La₃RuSn₂ (No. 62) by DFT-r2SCAN -> ⟨V_Bader⟩(La) 26.3 Å³, ⟨V_Bader⟩(Ru) 25.7 Å³, ⟨V_Bader⟩(Sn) 38.4 Å³
Pb₄FeSb₃O₁₃ (No. 160) by r2SCAN+U -> ⟨V_Bader⟩(Pb) 21.1 Å³, ⟨V_Bader⟩(Fe) 7.8 Å³, ⟨V_Bader⟩(Sb) 9.0 Å³, ⟨V_Bader⟩(O) 13.2 Å³